Simulation summary

With r2SCAN+rVV10, we obtain for Y2Fe2In [Cmmm] (-0.8% biaxial strain in the (010) plane) a computed band gap of 0.00 eV.

Calculations on TaMo4Se10 [P1] (P = 3 GPa) with rev-vdW-DF2 yield a density of states within about 0.4 eV of the Fermi level of 0.337 states/eV per atom.

Calculations on MoWRu2Co4 [Amm2] with DFT (PBEsol) yield a volume of 12.1 Å³ per atom.

With SCAN+rVV10, we obtain for ordered Ga0.75Al0.25Te0.25Se0.75 [P3m1] ((0001) biaxial strain, ε = +1.5%) a computed smallest direct gap of 0.532 eV.

With DFT-LDA, we obtain for TaCo [R-3m] a density of states within about 0.2 eV of the Fermi level of 1.578 states/eV per atom, a mean Fermi velocity of 2.939 10⁵ m/s, a spin polarisation near the Fermi level of -13.87 % and a largest spin moment on one atom of 0.597 μB.

With MACE-MPA-0 (machine-learned potential), we obtain for CaLa2SnO6 [R-3] an energy of formation of -2.99 eV per atom.

With hybrid DFT (HSE06), we obtain for Si3NbHf2N6 [P3m1] a density of states within about 0.4 eV of the Fermi level of 0.174 states/eV per atom.

With hybrid DFT (HSE06), we obtain for ordered Cd0.625Hg0.375S [P3m1] a computed band gap of 1.24 eV.

With DFT (r2SCAN), we obtain for Cd3SbI3 [Pm-3m] a density of states within about 0.2 eV of the Fermi level of 0.239 states/eV per atom, a shear modulus (Hill average) of 17.22 GPa, a Young's modulus (Hill average) of 45.00 GPa, an elastic constant C11 of 71.70 GPa, an elastic constant C12 of 22.32 GPa and an elastic constant C44 of 13.49 GPa.

Calculations on V2InO6 [C2/m] ((001) biaxial strain, ε = +2.25%) with PBEsol+DMFT yield a largest lasting moment of a d shell in the paramagnet of 0.455 μB, a largest instantaneous moment of a d shell of 1.494 μB and a mass enhancement of the quasiparticles of 1.747.

With DFT (PBEsol), we obtain for Ti3Cr2C2N3 [I4mm] (P = 8 GPa) a net moment of 0.27 μB per atom.

Calculations on MoCr4Al [F-43m] (+1.5% uniaxial strain along [110], other dimensions held) with DFT (PBEsol) yield a density of states within about 0.2 eV of the Fermi level of 0.634 states/eV per atom, an energy relative to the unstrained cell of 3.342 meV/atom and a uniaxial stress, positive in tension of 5.528 GPa.